monoclinic Cl<sub>3</sub>IIn<sub>2</sub>RbTl (Pm) by GGA-PBEsol -> heat of formation -1.03 eV/atom
tetragonal BrCN (I4mm) by N12 -> average high-frequency dielectric constant 2.226, static refractive index n(0) averaged over directions 1.492, optical anisotropy Δn (n<sub>e</sub> − n<sub>o</sub>) 0.437
Pd2Co3Pt2Ni (I-4m2), +1.5% biaxial strain in the (100) plane by EAM (force field) -> volume per atom 13.0 Å³ per atom
monoclinic CoCs<sub>2</sub>FSSe (Cm) by PET-OMat-S+D3(BJ) (machine-learned potential) -> minimum optical phonon frequency ω<sub>min</sub> at the Γ point (imaginary modes negative) 47.10 1/cm